Computed values

Compound, Space group, System, Functional, Remark, Result
MgZrCu4, F-43m, "neutral Mg vacancy, 24-atom cell, from the pure elements", GAM, -, E_form 3.04 eV
A15 V3Al, -, "Ge on the Al site, Ge doping level: 25%", r2SCAN+rVV10, -, electronic DOS in a window of about ±0.4 eV centered on the Fermi energy 1.200 states/eV per atom; spin polarization around the Fermi energy -16.03 %; total spin magnetic moment of the cell 5.946 μB; largest atomic spin magnetic moment 0.387 μB
Ag9Ge2O8I, "C2/m, no. 12", "N on the O site (site 3 of 3), 1 out of 16", HSE06, -, electronic DOS in a window of about ±0.4 eV centered on the Fermi energy 0.117 states/eV per atom
AlIn3Ga4P6Sb2, "Pm, no. 6", -, PBEsol, -, volume per atom 24.1 A^3/atom
(0001) Mn3Ge surface, "P63/mmc, no. 194", 6.2 Å thick layer, PBEsol, doubtful, electron work function 4.65 eV
Ti2Co3Al, "P4/mmm, no. 123", "neutral Al monovacancy, 24-atom supercell", PBEsol+DMFT, -, maximum PM-phase persistent d-shell moment 0.500 μB; largest unscreened (instantaneous) d-shell local moment 1.607 μB
Ba2Sr2PBr5, "Immm, no. 71", -, r2SCAN, -, formation energy from the elements -2.31 eV atom⁻¹
RbAu2PSe4, I222, "(100) surface, 12.8 Å film", HSE06, -, ionization potential 5.45 eV
Al2PAs, "P3m1, no. 156", "neutral interstitial As, 64-atom host supercell, chemical potentials taken from the elemental phases", r2SCAN+D4, -, E_form 3.76 eV
InAl2P3, "R3, no. 146", "Ge on the Al site (site 1 of 2), 1 out of 16", HSE06, -, substitution energy E_sub 2.37 eV
Ca2PdH4, "I4/mmm, no. 139", "Rh on the Pd site, 1 out of 5", WC, "doubtful: the moment doesn't fit the electron count, so bands are partly filled on this k-mesh", calculated E_LUMO − E_HOMO 0.000 eV
HfPtSi, "Pnma, no. 62", "Ag on the Hf site, 1 out of 8", optPBE-vdW, -, substitution energy E_sub 2.98 eV
Ta2Nb3Pt, "Cmmm, no. 65", -, r2SCAN, -, volume per atom 17.4 A^3/atom
Cr2GaC MAX phase, -, "Ni on the Ga site, 1 out of 8", HSE06, doubtful: it includes the strain energy of another functional's geometry, substitution energy E_sub 0.85 eV
Y2RhPd, Fm-3m, -, SevenNet-0 (machine-learned potential), -, volume per atom 21.1 A^3/atom
ZnN2O6, "Pa-3, no. 205", "neutral Zn monovacancy, 36-atom host supercell, chemical potentials taken from the elemental phases", SevenNet-l3i5+D3(BJ) (machine-learned potential), -, E_form 4.67 eV
TiAl2, "I4/mmm, no. 139", "neutral Al monovacancy, 27-atom supercell", r2SCAN, -, electronic DOS in a window of about ±0.4 eV centered on the Fermi energy 0.628 states/eV per atom
Ga2NAs, R3m, "neutral Ga vacancy (4-fold site), 28-atom cell", r2SCAN, doubtful, electronic DOS in a window of about ±0.4 eV centered on the Fermi energy 0.125 states/eV per atom
In4Sn2GaBi, "P-4m2, no. 115", -, PBEsol, -, electronic DOS in a window of about ±0.4 eV centered on the Fermi energy 0.497 states/eV per atom
LaZnSi, "F222, no. 22", -, MACE-MPA-0 (machine-learned potential), -, G_H 50.81 GPa; isotropic Young's modulus in the Voigt–Reuss–Hill (VRH) scheme 122.6 GPa; c11 124.5 GPa; c12 49.38 GPa; c13 33.41 GPa; c33 144.4 GPa
AlGa3N2PSb, "Imm2, no. 44", -, LDA, doubtful: it includes the strain energy of another functional's geometry, formation energy from the elements -0.34 eV atom⁻¹
cubic spinel ZnGa2O4, -, "Rh on the Zn site, 1 out of 4", PBEsol, doubtful, calculated largest gap near E_F 0.709 eV
La4BiAsSe2, "P2/m, no. 10", -, HSE06, -, formation energy from the elements -1.88 eV atom⁻¹
Pt3Cu, R-3m, -, HSE06, -, electronic DOS in a window of about ±0.2 eV centered on the Fermi energy 0.787 states/eV per atom; mean carrier speed at the Fermi energy 5.638 10⁵ m/s
(0001) Pt2Au surface, "P-3m1, no. 164", 20.9 Å thick layer, rVV10+SOC, -, electronic DOS in a window of about ±0.2 eV centered on the Fermi energy 1.138 states/eV per atom
(11-20) Ag2PdSn surface, "P-6m2, no. 187", 7.5 Å thick layer, PET-OMAD-S (machine-learned potential), -, surface energy per unit area 0.71 J/m^2
Pt5GeP, P4/mmm, -, r2SCAN, -, unit-cell edge length a 3.897 Å; lattice constant c 7.057 Å; ρ_calc 16.72 g/cm^3; average nearest-neighbor distance ⟨d_NN⟩ 2.519 Å; average nearest-neighbor distance around Ge (CN = 12) 2.821 Å
(10-10) LaC8 surface, "P6/mmm, no. 191", 8.6 Å thick layer, HSE06, doubtful: it includes the strain energy of another functional's geometry, surface energy per unit area 2.26 J/m^2
L12 MnNi3, Pm-3m, "Ge substituting for Ni, 1 in 24", PBEsol, doubtful, total spin magnetic moment of the cell 35.74 μB
EuCu2Ga2, "P4/nmm, no. 129", -, PBEsol, -, calculated energy gap 0.00 eV
Sc2HfGa, -, "(110) film, about 9 Å thick (on the ordered crystal's own axes), with Pb for the outermost Ga", PBEsol, -, electron work function 4.04 eV
(010) Cd5Se3Te2 surface, "R3m, no. 160", 6.6 Å thick layer, r2SCAN, -, surface energy per unit area 0.32 J/m^2